## LaSn(001) surface (Cmcm, no. 63), 8.8 Å thick
TM results
electronic DOS in a window of about ±0.2 eV centered on the Fermi energy: 0.819 states/eV per atom

## Fr2TaCl6 (Fm-3m)
PBEsol results
formation energy per atom: -1.70 eV per atom

## ZrPtNi3Pd (R3m)
PBEsol results
speed of sound (shear waves, polycrystal): 2.864 km/s
elastic Debye temperature θ<sub>D</sub>: 401.7 K

## RhCoCuAl<sub>3</sub> (C2, no. 5), Au<sub>Rh</sub> defect, 1 in every 4 substituted
PBEsol results
substitutional energy: 1.63 eV